DFT results

compound & symmetry & case & method & remark & result \\
\hline
PdAuAgIn & I$\bar{4}$m2, #119 & - & r2SCAN-L & - & density of electronic states g(E) within roughly 0.2 eV on either side of the Fermi level 0.374 states/eV per atom; ⟨v$_{F}$⟩ 9.782 10⁵ m/s \\
NbTaS$_{3}$Te & P3m1, #156 & on the lattice of NbVS3Te & AM05+SOC & - & density of electronic states g(E) within roughly 0.2 eV on either side of the Fermi level 0.928 states/eV per atom \\
Mn$_{2}$FePb & F$\bar{4}$3m, #216 & - & HSE03 & not the ground state & density of electronic states g(E) within roughly 0.2 eV on either side of the Fermi level 0.481 states/eV per atom; spin polarization near E$_{F}$ -48.93 %; highest spin magnetic moment among all atomic sites 4.428 Bohr magnetons \\
Lu$_{2}$CuAu & Fm$\bar{3}$m, #225 & - & GGA-PBEsol & - & density of electronic states g(E) within roughly 0.2 eV on either side of the Fermi level 0.496 states/eV per atom; ⟨v$_{F}$⟩ 5.085 10⁵ m/s \\
Ni3AuSn2 & P-3m1 & - & AM05 & - & density of electronic states g(E) within roughly 0.2 eV on either side of the Fermi level 0.403 states/eV per atom \\
MgCeCo$_{2}$P$_{2}$ & P$\bar{3}$m1, #164 & - & BEEF-vdW & - & density of electronic states g(E) within roughly 0.2 eV on either side of the Fermi level 1.563 states/eV per atom \\
Sr$_{6}$AsN & C2/m, #12 & -2% uniaxial strain along [100] & GGA-PBEsol & - & density of electronic states g(E) within roughly 0.2 eV on either side of the Fermi level 0.835 states/eV per atom; energy relative to the unstrained structure 1.790 meV per atom; uniaxial stress (+ tensile, − compressive) -0.632 GPa \\
Mo3Rh2Cu3 & P-4m2 & - & r²SCAN & - & density of electronic states g(E) within roughly 0.2 eV on either side of the Fermi level 0.708 states/eV per atom \\
VNiGa & I4mm, #107 & on the lattice of VRuGa & GGA-PBEsol & - & density of electronic states g(E) within roughly 0.2 eV on either side of the Fermi level 1.026 states/eV per atom; ⟨v$_{F}$⟩ 2.591 10⁵ m/s; isotropically averaged Drude plasma energy 3.971 eV; in-plane Drude plasma frequency 4.010 eV; Drude plasma frequency for light polarized along c 3.893 eV; (ρλ)_avg over directions 9.217 10⁻¹⁶ Ω m² \\
NiB & Cmcm & - & r²SCAN & - & density of electronic states g(E) within roughly 0.2 eV on either side of the Fermi level 0.267 states/eV per atom; ⟨v$_{F}$⟩ 5.078 10⁵ m/s; isotropically averaged Drude plasma energy 5.077 eV; (ρλ)_avg over directions 10.96 10⁻¹⁶ Ω m² \\
Ta$_{2}$Si & I4/mcm, #140 & -2.4% biaxial strain in the (110) plane & WC & - & density of electronic states g(E) within roughly 0.2 eV on either side of the Fermi level 0.538 states/eV per atom \\
TiNbCu3Al3 & P4mm & - & r2SCAN+rVV10+SOC & - & density of electronic states g(E) within roughly 0.2 eV on either side of the Fermi level 0.589 states/eV per atom \\
LiSrZnF$_{6}$ & P312, #149 & +1.5% biaxial strain in the (0001) plane, other dimensions held & rSCAN & - & density of electronic states g(E) within roughly 0.2 eV on either side of the Fermi level 1.064 states/eV per atom \\
MgIr$_{3}$ & Imm2, #44 & at 12 GPa & optPBE-vdW & - & density of electronic states g(E) within roughly 0.2 eV on either side of the Fermi level 0.464 states/eV per atom; ⟨v$_{F}$⟩ 5.654 10⁵ m/s \\
W$_{2}$MoRu & Fm$\bar{3}$m, #225 & - & vdW-DF-C09 & - & density of electronic states g(E) within roughly 0.2 eV on either side of the Fermi level 1.109 states/eV per atom; ⟨v$_{F}$⟩ 3.857 10⁵ m/s; Voigt–Reuss–Hill shear modulus 99.35 GPa; Hill-averaged Young's modulus 269.2 GPa; C$_{11}$ 404.8 GPa; C$_{12}$ 260.7 GPa \\
Fe2C & I4/mcm & on the lattice of Fe2B & HSE & - & density of electronic states g(E) within roughly 0.2 eV on either side of the Fermi level 0.277 states/eV per atom; spin polarization near E$_{F}$ -15.57 %; highest spin magnetic moment among all atomic sites 3.076 Bohr magnetons \\
Ni$_{2}$In$_{2}$Sb & P$\bar{3}$m1, #164 & - & GGA-PBEsol & - & density of electronic states g(E) within roughly 0.2 eV on either side of the Fermi level 0.555 states/eV per atom; Voigt–Reuss–Hill shear modulus 27.08 GPa; Hill-averaged Young's modulus 74.74 GPa; C$_{11}$ 133.2 GPa; C$_{12}$ 95.01 GPa; C$_{13}$ 79.55 GPa \\
BaCuInSn$_{2}$ & Imm2, #44 & on the lattice of BaPtInSn2 & r2SCAN+SOC & - & density of electronic states g(E) within roughly 0.2 eV on either side of the Fermi level 0.286 states/eV per atom \\
ScCu$_{2}$ & P6/mmm, #191 & - & r²SCAN & - & density of electronic states g(E) within roughly 0.2 eV on either side of the Fermi level 0.675 states/eV per atom; ⟨v$_{F}$⟩ 4.798 10⁵ m/s; isotropically averaged Drude plasma energy 5.640 eV; in-plane Drude plasma frequency 6.182 eV; Drude plasma frequency for light polarized along c 4.358 eV; (ρλ)_avg over directions 8.982 10⁻¹⁶ Ω m² \\
TiW$_{2}$CN$_{2}$ & Amm2, #38 & - & GGA-PBEsol & - & density of electronic states g(E) within roughly 0.2 eV on either side of the Fermi level 0.073 states/eV per atom; Voigt–Reuss–Hill shear modulus 252.4 GPa; Hill-averaged Young's modulus 611.9 GPa; polycrystalline Poisson's ratio ν (Hill average) 0.212; longitudinal wave velocity of the polycrystalline aggregate 7.400 km s⁻¹; polycrystalline transverse sound velocity 4.472 km s⁻¹ \\
Pt$_{2}$IrGe & Fmmm, #69 & - & GGA-PBEsol & - & density of electronic states g(E) within roughly 0.2 eV on either side of the Fermi level 0.669 states/eV per atom; Voigt–Reuss–Hill shear modulus 57.84 GPa; Hill-averaged Young's modulus 161.5 GPa; polycrystalline Poisson's ratio ν (Hill average) 0.396; longitudinal wave velocity of the polycrystalline aggregate 4.265 km s⁻¹; polycrystalline transverse sound velocity 1.769 km s⁻¹ \\
BaSrPt2Ge6 & Amm2 & -0.5% uniaxial strain along [001] & optB86b-vdW & - & density of electronic states g(E) within roughly 0.2 eV on either side of the Fermi level 0.327 states/eV per atom \\
HfTi2Ag3 & P4/mmm & on the lattice of HfTi2Zn3 & optB88-vdW & - & density of electronic states g(E) within roughly 0.2 eV on either side of the Fermi level 1.049 states/eV per atom; spin polarization near E$_{F}$ 10.75 %; highest spin magnetic moment among all atomic sites 0.701 Bohr magnetons \\
ZnNbF$_{6}$ & P312, #149 & at 10 GPa & MS1 & - & density of electronic states g(E) within roughly 0.2 eV on either side of the Fermi level 1.180 states/eV per atom \\